DFT results

We ran rev-vdW-DF2 on cyclo[C(CH(CH2)2)CHCC(CH3)(O)CHCH]* + O* → cyclo[C(CH(CH2)2)CCHC(CH3)(O)CCH]* + OH* on Ru(10-15) (remark: this method missed its lab check) and found that its E_act vs. separately adsorbed reactants is 1.42 eV.

When the etch step (*O)3SiBr + HF(g) → (*O)2SiBrF + *OH (HF breaking the Si-O back bond) on low-cristobalite SiO2(101) carrying 4.9 single silanol (≡Si–OH) sites per nm² (1.63 nm² supercell) is calculated with HSE06-D3(BJ)//r2SCAN+rVV10 with a CCSD(T) cluster correction (remark: r2SCAN+rVV10 missed its lab check on barriers), the activation barrier relative to the adsorbed reactants is 1.77 eV, the energy of the transition state with respect to the infinitely separated reactants is 1.20 eV, the backward activation energy E_a,b is 0.41 eV and the overall barrier height (largest energy of any state relative to any preceding state) is 1.77 eV.

We ran r2SCAN ΔSCF on r2SCAN+rVV10 geometries on a surface Ga atom (bonded to 5 O; 4.4 Å below the adsorbate-free surface's top heavy atom) beside intact adsorbed MgCp2 on InGaZnO4 (amorphous, 6.9 surface OH per nm²) (areal coverage of 0.86 per square nanometer) (remark: its lab check passed, but had no case like this; one small patch, and a learned potential made the glass; the surface is metastable, as it has a lower form; partly dissociated, with a bond stretched by over 18%; a bond of the surface opens) and found that its XPS chemical shift of Ga 2p3/2 from the substrate component is 0.24 eV, its Ga 2p3/2 XPS shift due to initial-state effects, measured from the substrate's own peak is 0.09 eV and its final-state relaxation term in BE(Ga 2p3/2) − BE(substrate Ga 2p3/2) is 0.15 eV.

We ran r2SCAN+rVV10 on the reaction SiHCl3(g) + H* → SiHCl2* + HCl(g) (exchange with a surface group; the two bonds swap partners) at a surface Si atom on H-covered Si(110) (1.25 nm² cell) and found that its R(Si-Si) in the transition-state geometry, new bond is 2.66 angstrom, its transition-state interatomic distance of the Cl–H bond made in the reaction is 1.74 angstrom, its R(Si-Cl) in the transition-state geometry, bond broken is 2.69 angstrom, its R(Si-H) in the transition-state geometry, bond broken is 1.83 angstrom and its lower limit of the transition-state imaginary frequency is 813 cm⁻¹.

When a Zn atom (bonded to 4 O; 3.79 Å from the defect) at interstitial H (charge -1; as a hydroxyl; nearest metals Zn at 2.2 Å, Zn at 2.4 Å, Zn at 2.4 Å, In at 2.6 Å and Zn at 2.7 Å) in amorphous In-Zn mixed oxide with a molar In-to-Zn ratio of 1:3 is calculated with DFT-r2SCAN (remark: not checked against measurements; a learned potential made the glass; it may ionize in a larger cell; metals trap two of the electrons, and in HSE06 such forms are almost never as stable as charge +1; includes a lasting rearrangement of the glass; without the cell's charged background, about 0.2 eV higher per unit of positive charge; with the core hole its sign may differ), the initial-state ΔBE(Zn 1s) vs. the Zn mean in the defect-free film is 0.35 eV and the initial-state chemical shift of the Zn 1s XPS binding energy from the same atom's defect-free value is -0.04 eV.

We ran DFT-r2SCAN on a vacancy of O in monoclinic HfO2 (space group P21/c) (on the O site with 3 Hf neighbours at a mean 2.08 Å, net spin 1 μB at charge +1 and 0 μB at charge 0, in a metastable form at charge 0) (remark: this method missed its lab check) and found that its (+1/0) donor level above the valence band is 3.38 eV and its (+1/0) donor level below the conduction band is 1.21 eV.

When the reaction SiMe3(NMe2) → SiMe3* + NMe2* (dissociative adsorption) on bare Pd(111) (1.05 nm² cell) is calculated with r2SCAN+rVV10 (remark: r2SCAN+rVV10's magnetism here may be an artefact), the Bader charge of the reacting Si atom at the transition state is 2.61 e and the Bader charge of the reacting N atom at the transition state is -1.03 e.

We ran DFT-HSE06 on a Si atom (bonded to 1 O at 1.87 Å and 3 Si at 2.34 to 2.38 Å; 2.5 Å from the defect's centre; 0.8 Å into the Si from the interface) at interstitial H (charge +1; 1.2 Å into the amorphous SiO2 from the interface) in a stack of SiO2/Si(110) (remark: one small model of the interface) and found that its IAO-derived net atomic charge q(Si) in the ground state is 0.35 e.

When the reaction Hf(NMe2)4 → Hf(NMe2)3* + NMe2* (Hf(NMe2)4 = tetrakis(dimethylamido)hafnium) at a full inhibitor layer of bis(dimethylamino)dimethylsilane (bound by SiMe2(NMe2)2 → SiC6H17N2* + ½ H2; 2.0 per nm²) on bare Mo(110) (1.54 nm² cell, gas at 10 Pa) is calculated with transition-state theory on rev-vdW-DF2//r2SCAN+rVV10 (remark: not checked against measurements; from a constrained structure, not a true saddle; the inhibitors move aside, over an unknown barrier; with estimated vibrations), the log10 of the forward rate constant from the adsorbed state (s⁻¹) at 250 °C is -28.9.

We ran DD-PBE0 on HSE06 geometries on N_i in monoclinic ZrO2 (charge 0, spin 1/2, about C1 symmetry, nucleus: O with 4 Zr at 2.17 to 2.29 Å, 2.77 Å from the atom with the most spin) (remark: this charge is never the stable one) and found that its ¹⁷O isotropic hyperfine coupling constant is -13.9 MHz, its b(¹⁷O) in A∥ = a + 2b is -4.84 MHz, its ¹⁷O C_Q is -0.80 MHz and its net spin within the atom's Voronoi cell is 0.030 electrons.

We ran RPBE on Re at the Mo/TaN coincidence phase boundary, (110) plane of Mo against the N-terminated (0001) plane of WC-type TaN (area per solute 1.05 nm², supercell with 15:14 surface cells, rotation angle 0.4°, in-plane strains in TaN of 1.4% and -0.7%) (remark: the same calculation in r2SCAN missed its lab check; an idealized interface, with no sites tried inside the TaN; the fracture surfaces are metastable) and found that its change in Griffith work of interfacial separation per solute atom (Rice-Wang, negative if embrittling), solute on the TaN fracture surface is 1.00 eV.

We ran ωB97M-V//ωB97X-D3(BJ) on gaseous NbH2⁺ (quintet, rearranged, cation of: niobium dihydride) and found that its E_el(S = 1) − E_el(S = 2) is 0.50 eV.

When HCl adsorbed on (112)-oriented, Si-terminated tetragonal MoSi2 after prior adsorption of 4.8 Cl atoms/nm² (1.24 nm² surface supercell) is calculated with rev-vdW-DF2 (remark: this method missed its lab check on clean surfaces), the adsorption energy E_ads (negative = bound) is -0.23 eV and the ΔΔE_ads vs. clean surface (positive = weaker binding) is 0.04 eV.

When a surface O atom (bonded to 2 H and Al; donating an H bond to O; 0.7 Å below the adsorbate-free surface's top heavy atom) beside reacted HF (split into F (on Al) and H (on O)) on Al2O3 (amorphous, 7.2 surface OH per nm²) (areal coverage of 0.90 per square nanometer) is calculated with HSE06 ΔSCF on r2SCAN+rVV10 geometries (remark: its lab check passed, but had no case like this; one small patch, and a learned potential made the glass; the surface is metastable, as it has a lower form; other products may be lower), the O 1s binding energy (referenced to the vacuum level of the adsorbate-free surface, calibrated to one measured line) is 539.32 eV and the XPS chemical shift of O 1s from the substrate component is 3.33 eV.

When the removal of one fluorine atom from an isolated BFBr molecule to leave BBr is calculated with PBE0-D3(BJ)//ωB97X-D3(BJ) (remark: not checked against measurements), the BDE(0 K) is 5.66 eV.

When the reaction O-H* + Hf(NMe2)4 → O-Hf(NMe2)3* + HNMe2 (Hf(NMe2)4 = tetrakis(dimethylamido)hafnium) on hydroxylated wurtzite ZnO(0001) (5.6 bridging OH/nm²) (1.08 nm² supercell, gas pressure 10 Pa) is calculated with transition-state theory on r2SCAN+rVV10 (remark: this method missed its lab check on sticking probabilities; crowded by its periodic images; includes a rearrangement of the surface; the polar slab has an unscreened field), the log10 of the net rate per site in s⁻¹ at 150 °C, ignoring competing reactions is 4.1, the log10 of the net rate per site in s⁻¹ at 250 °C, ignoring competing reactions is 4.1, the log10 of the net rate per site in s⁻¹ at 350 °C, ignoring competing reactions is 4.0 and the log10 of the net rate per site in s⁻¹ at 450 °C, ignoring competing reactions is 4.0.

When the aqueous half-reaction [VO2Cl2]⁻ + H2O + H⁺ + e⁻ ⇌ [VOCl2(OH)(H2O)]⁻ is calculated with r2SCAN-D4/SMD//B3LYP-D4 with no outer waters (remark: the same calculation in ωB97M-V/SMD missed its lab check; the method's mean absolute error on like measurements is 0.26 V), the E⁰ vs. standard hydrogen electrode is 0.15 V.

We ran HISS on an ordinary near-interfacial Si–Si bond in a SiO2-on-Si0.5Ge0.5(001) stack (Si0.5Ge0.5 strained to a_∥ = a_Si) (1.6 Å into the Si0.5Ge0.5 from interface 1, at a site bonded to 1 Ge + 1 O + 2 Si) (remark: one site in one model; shallow levels aren't counted) and found that its charge state stable throughout the band gap of Si0.5Ge0.5 is 0.00 e.

We ran r2SCAN+rVV10 on the etch step (*N)HfF3 + HCl(g) → *NH + HfClF3(g) (HCl breaking the last Hf-N back bond; once the site has reacted with 2 HF; Hf in place of the reacting Si atom; the site also has a dative bond to *NH2) on Si3N4(0001) (β phase) covered by NH2 at 6.0 per nm² and NH at 6.0 per nm² (surface unit cell of 1.50 nm²) and found that its r(Hf-Cl) at the TS, bond formed is 3.00 angstrom, its r(N-H) at the TS, bond formed is 1.64 angstrom, its interatomic Cl-H distance in the activated complex (bond cleaved by the reaction) is 1.40 angstrom, its length of the shortest of 3 scissile Hf-N bonds in the transition-state geometry is 2.30 angstrom, its Hf–N separation at the saddle point (longest of 3 bonds broken in the reaction) is 2.35 angstrom and its lower limit of the imaginary vibrational frequency at the transition state is 162 cm⁻¹.

We ran r2SCAN+rVV10 on Au on N's site in free-standing monolayer h-BN and found that its favored charge state with the Fermi energy at the gap centre is 0.00 e.

We ran RPBE on r2SCAN geometries on Al dissolved in TiN (space group Fm-3m) (chemical potentials bounded by the elemental phases or spontaneous vacancy formation, competing compounds not considered) (remark: the same calculation in r2SCAN missed its lab check) and found that its Q (V_Ti mechanism, equilibrium, Ti-rich, from the most stable site) is 5.12 eV, its Q (V_N mechanism, equilibrium, Ti-rich, from the most stable site) is 7.02 eV, its Q (V_Ti mechanism, equilibrium, N-rich, from the most stable site) is 3.36 eV and its Q (V_N mechanism, equilibrium, N-rich, from the most stable site) is 12.32 eV.

We ran DFT-r2SCAN on an O atom (of a hydroxyl; neighbours Ga at 1.83 Å (which has 4 O), Ga at 2.07 Å (5 O); H at 0.983 Å; 0.98 Å from the defect) at interstitial H (charge +1; as a hydroxyl; nearest metals Ga at 2.3 Å, Ga at 2.6 Å, Ga at 2.6 Å, Ga at 2.7 Å and Ga at 2.9 Å) in amorphous In-Ga mixed oxide with a molar In-to-Ga ratio of 1:5 (remark: such values missed their lab check; a learned potential made the glass) and found that its C_Q (e²qQ/h) of ¹⁷O is 7.23 MHz and its EFG asymmetry parameter η is 0.61.

We ran rev-vdW-DF2//r2SCAN+rVV10 on the reaction [C2H6N]* + HfCp(OMe)3 → OMe* + [C2H6N]Hf(C5H5)(OMe)2 (HfCp(OMe)3 = (cyclopentadienyl)trimethoxohafnium) at a full inhibitor layer of bis(dimethylamino)dimethylsilane (bound by SiMe2(NMe2)2 → SiC4H12N* + C2H6N*; 1.3 per nm²) on bare (110) face of tungsten (1.48 nm² surface unit cell) (remark: not checked against measurements; a structure isn't fully relaxed; from a constrained structure, not a true saddle) and found that its energy of the transition state with respect to the separated reactants is 1.31 eV and its activation energy from the adsorbed state is 1.84 eV.